low-density amorphous InGaZnO$_{4}$ (4.75 g/cm³), O atom (bonded to 3 In at 2.08 to 2.12 Å), defect-free, quenched sample 6 | r2SCAN meta-GGA (remark: such values missed their lab check; a learned potential made the glass) | quadrupole coupling C_Q of ¹⁷O: 3.43 MHz | field-gradient asymmetry η: 0.74
amorphous oxide with a metal composition of In:Ga:Zn = 2:1:2, O atom (bonded to 2 In, 1 Ga and 1 Zn at 2.00 to 2.18 Å), defect-free, quenched sample 4 | HSE06 on r2SCAN geometries (remark: such values missed their lab check; a learned potential made the glass) | quadrupole coupling C_Q of ¹⁷O: 2.96 MHz
amorphous Ga$_{2}$O$_{3}$ (a-Ga$_{2}$O$_{3}$), O atom (bonded to 3 Ga at 1.83 to 1.99 Å) (the 2nd highest in coupling of 3 such), defect-free, quenched sample 2 | r2SCAN with semicore states (remark: such values missed their lab check; a learned potential made the glass) | quadrupole coupling C_Q of ¹⁷O: 5.68 MHz
amorphous oxide with a metal composition of In:Ga:Zn = 2:2:1, O atom (bonded to 1 In, 1 Ga and 1 Zn; 3.82 Å from the defect) at interstitial H (charge -1; as H on metal; nearest metals Ga at 1.6 Å, In at 2.5 Å, Zn at 3.3 Å, Zn at 3.3 Å and In at 3.3 Å) | r2SCAN meta-GGA (remark: such values missed their lab check; a learned potential made the glass; usually not the lowest form at this charge) | quadrupole coupling C_Q of ¹⁷O: 4.51 MHz | field-gradient asymmetry η: 0.25